Computed values

Calculations on the Ti-Ga-Sn compound Ti6GaSn2 in P-62m with GGA-PBEsol yield a bulk modulus K of 121 GPa. Calculations on CsAgO2 (cesium silver oxide) in C2/c with SevenNet-l3i5 (machine-learned potential) yield a bulk modulus K of 24 GPa. Calculations on cubic perovskite BaNbO3 in Pm-3m with r2SCAN meta-GGA yield a bulk modulus K of 185 GPa. Calculations on La2CaSbN in P4/mmm with PET-MAD-S 1.6 (machine-learned potential) yield a bulk modulus K of 65 GPa. With GGA-PBEsol, we obtain for PdSeO4 in C2/c a bulk modulus K of 22 GPa. With GGA-PBEsol, we obtain for YScTi in I4mm a bulk modulus K of 57 GPa. Calculations on V2AuC (vanadium gold carbide) in R3m with PET-OMAD-S (machine-learned potential) yield a bulk modulus K of 198 GPa. Calculations on the Sr-Ni-Al compound SrNi2Al in R-3m with PET-OMat-S (machine-learned potential) yield a bulk modulus K of 60 GPa. With GGA-PBEsol, we obtain for Mg2CaP2O8 in R-3 a bulk modulus K of 84 GPa. With PET-MAD-S 1.6 (machine-learned potential), we obtain for PtGaSi (platinum gallium silicide) in F-43m a bulk modulus K of 129 GPa. Calculations on IrPSe in P213 with GGA-PBEsol yield a bulk modulus K of 195 GPa. With PET-OMAD-S (machine-learned potential), we obtain for Mg3Cu2Pb in P4/mmm a bulk modulus K of 56 GPa. With PET-OMat-S (machine-learned potential), we obtain for AgIrS2 (silver iridium sulfide) in R-3m a bulk modulus K of 96 GPa. With GGA-PBEsol, we obtain for Hf4ZnSnN2 (hafnium zinc tin nitride) in P-6m2 a bulk modulus K of 158 GPa. Calculations on AgHTe in P21/m with optB88-vdW yield a bulk modulus K of 22 GPa. With GGA-PBEsol, we obtain for BiKSTe in R3m a bulk modulus K of 33 GPa. Calculations on the Ta-V-Pd compound TaVPd10 in C2/m with PET-OMat-S (machine-learned potential) yield a bulk modulus K of 170 GPa. With HSE06 hybrid DFT, we obtain for Ca3SiO5 in P-43m a bulk modulus K of 109 GPa. Calculations on Nb4Ru in Fmmm with PET-OMat-S (machine-learned potential) yield a bulk modulus K of 188 GPa. Calculations on AlVPd2 in P4/mmm with PET-OMAD-S (machine-learned potential) yield a bulk modulus K of 185 GPa. With PET-MAD-S 1.6 (machine-learned potential), we obtain for BAl2P2Sb in P3m1 a bulk modulus K of 84 GPa. With GGA-PBEsol, we obtain for the Ta-Rh-Zn compound TaRh2Zn in I4/mmm a bulk modulus K of 242 GPa. Calculations on K2AgIrCl6 in P-3m1 with GGA-PBEsol yield a bulk modulus K of 14 GPa. Calculations on the Ti-Cu-Ag compound Ti2CuAg3 in P-6m2 with GGA-PBEsol yield a bulk modulus K of 136 GPa. With BEEF-vdW, we obtain for Al2GaAs2Sb in Imm2 a bulk modulus K of 57 GPa. With GGA-PBEsol, we obtain for BaPtO3 (barium platinum oxide) in Cmcm a bulk modulus K of 156 GPa. With MACE-MPA-0 (machine-learned potential), we obtain for ZnPb2SSe2 in Imm2 a bulk modulus K of 18 GPa. Calculations on Sn6Si5Ge in Cm with GFN1-xTB (tight binding) yield a bulk modulus K of 61 GPa. Calculations on Mo2SSeTe2 in Pm with rVV10 yield a bulk modulus K of 46 GPa. With PET-OMAD-S (machine-learned potential), we obtain for PtPdAgIn in Pmmm a bulk modulus K of 157 GPa. With PET-OMAD-S (machine-learned potential), we obtain for RhCuAl6 in Cmmm a bulk modulus K of 104 GPa. With GGA-PBEsol, we obtain for Au2Rb3CsHCl in Pm a bulk modulus K of 12 GPa.